First-principles data

[DFT (PBEsol)] MgGa3 (Pm-3m), (1 1 1)-oriented surface, 4.8 Å film (remark: doubtful: the k-mesh, or the interpolation on it, may be too coarse): density of electronic states g(E) within roughly 0.2 eV on either side of the Fermi level = 0.416 states/eV per atom
[r2SCAN+rVV10] FeTi2Si2 (C2/m): density of electronic states g(E) within roughly 0.2 eV on either side of the Fermi level = 0.499 states/eV per atom
[DFT (PBEsol)] Ti3WRu2 (P4/mmm), (1 1 0)-oriented surface, 8.7 Å film: density of electronic states g(E) within roughly 0.2 eV on either side of the Fermi level = 1.038 states/eV per atom
[DFT-LDA] Y2Ge3 (Immm), (0 0 1)-oriented surface, 8.3 Å film: density of electronic states g(E) within roughly 0.2 eV on either side of the Fermi level = 0.647 states/eV per atom